## ordered Hf₀.₅Zr₀.₅O₂ in Pc, hydrogen at an interstitial site (Hᵢ), polar orthorhombic phase, Hf and Zr in alternate (001) planes, charge +1, atom: O with 1 H at 0.98 Å, 2 Hf at 2.16 to 2.26 Å and 1 Zr at 2.35 Å, 1.0 Å from the defect
PBEsol ΔSCF on r²SCAN geometries results
remark: such values missed their lab check
core-level O 1s binding-energy shift (relative to the same site in the perfect crystal): 2.36 eV
core-level O 1s binding-energy shift (relative to the mean over O's sites in the perfect crystal): 2.13 eV